DFT results

| Compound | Case | Functional | Remark | Q_Bader (mean, after modification) of surface O bonded to 1 added H [e] | d_bb(O–Mo), mean over intact back bonds, before modification, surface O bonded to 1 added H [Å] | Post-modification average O–Mo back-bond distance (unbroken bonds) at surface O sites with 1 added H [Å] |
|---|---|---|---|---|---|---|
| initially bare α-MoO3(010), after adsorbing 7.0 HF per nm² | 1.29 nm² cell | r²SCAN+rVV10 | a rebuilt layer, which a real surface needn't reach; the slab may be too thin | -1.18 | 1.939 | 1.954 |